KLiUBr6 in P-31c by r²SCAN+U -> μ_0M_s 0.073 T
Na3Sc3PaSe8 in R-3m by r²SCAN+rVV10 -> energy above the convex hull 29 meV atom⁻¹, cohesive energy of the solid 4.74 eV/atom, crystal density 4.78 g/cc, DFT+SOC formation energy -1.776 eV/atom
V7W2Mo2 in C2/m by DFT (r2SCAN) -> shortest V–Mo distance 2.57 Å, shortest V–W distance 2.61 Å, V–V nearest-neighbor distance 2.63 Å
double perovskite Ca2TiSiO6 by DFT (r2SCAN) -> 11 component of the elastic stiffness tensor in Voigt notation 382 GPa, 12 component of the elastic stiffness tensor in Voigt notation 136 GPa, 44 component of the elastic stiffness tensor in Voigt notation 150 GPa
CoRhSi in P4/nmm by DFT (r2SCAN) -> Re(ε) at 633 nm 5.7, absorptive part ε_2 of the complex permittivity for 633 nm light 18
SrPdScSe3 in Cmcm by DFT (r2SCAN) -> ρλ product along the least favorable axis 117 ×10⁻¹⁶ Ω m²
MoCrB2 in I-4m2 by DFT (r2SCAN) -> B–B nearest-neighbor distance 1.83 Å, shortest Cr–B distance 2.19 Å, shortest Mo–B distance 2.29 Å
YPd4In6 in I-42m by DFT (r2SCAN) -> absorptive part ε_2 of the interband dielectric function averaged from 800 to 2500 nm 32
Sr3ScV2O9 in P-3m1 by r²SCAN+U -> average volume per atom 11.9 Å^3/atom
Nb3SnC2 in P63/mmc by DFT (r2SCAN) -> calculated energy gap including spin-orbit interaction 0.00 eV
MoRh2 in Cmcm by DFT (r2SCAN) -> average volume per atom 14.2 Å^3/atom
Heusler Ni2MnSb in Fm-3m by DFT (r2SCAN) -> n(Sb 5p) per atom summed over filled states 3.9, normalized first moment of the occupied Sb 5p projected density of states about E_F -5.18 eV
Ce2SnH2 in I4/mmm by DFT (r2SCAN) -> solar absorptance of an opaque sample 50 %, daylight transmittance of a 10 nm film 26 %, width of the energy range where the principal components of Re ε differ in sign 0.00 eV, absorptive part ε_2 of the interband dielectric function averaged from 800 to 2500 nm 24
CrNiIr2 in I4/mmm by DFT (r2SCAN) -> free-carrier plasma frequency 5.73 eV, rms Fermi velocity ⟨v_F²⟩^(1/2) 4.33 ×10⁵ m/s, ρ_0 × λ 7.01 ×10⁻¹⁶ Ω m², minimum plasma frequency 5.32 eV, largest principal plasma frequency 5.93 eV, best-axis ρλ 6.61 ×10⁻¹⁶ Ω m²
ScZr5Zn4 in P4/mmm by DFT (r2SCAN) -> density of states at the Fermi level 0.45 per eV per atom
SrIrSn3 in I4mm by DFT (r2SCAN) -> average volume per atom 25.8 Å^3/atom
WNi6Sb in Pmm2 by DFT (r2SCAN) -> density of states at the Fermi level 0.66 per eV per atom
BaSrPt2 in Amm2 by DFT (r2SCAN) -> average volume per atom 28.0 Å^3/atom
Ta2Nb4Mo in P-1 by DFT (r2SCAN) -> ρλ product along the least favorable axis 6.57 ×10⁻¹⁶ Ω m²
SrMgAu2Zn2 in P-3m1 by DFT (r2SCAN) -> dip position in the reflection spectrum 460 nm, reflectivity at the dip 39 %
SbOF3 in P212121 by DFT (r2SCAN) -> effective mass of holes in the a direction 7.3 m_e, hole effective mass along the c axis 16 m_e, hole effective mass along the b axis 21 m_e
TlAgThSe3 in Cmcm by hybrid DFT (HSE06) -> calculated VBM–CBM gap 2.28 eV
Zn3FeCr8S16 in R3m by DFT (r2SCAN) -> avg. spin mag. moment per Fe (own + induced) 4 μ_B
Zr3Mn7Fe2 in R-3m by DFT (r2SCAN) -> free-carrier plasma frequency 2.42 eV, rms Fermi velocity ⟨v_F²⟩^(1/2) 2.06 ×10⁵ m/s, ρ_0 × λ 19.5 ×10⁻¹⁶ Ω m², minimum plasma frequency 2.23 eV, largest principal plasma frequency 2.51 eV, best-axis ρλ 18.5 ×10⁻¹⁶ Ω m²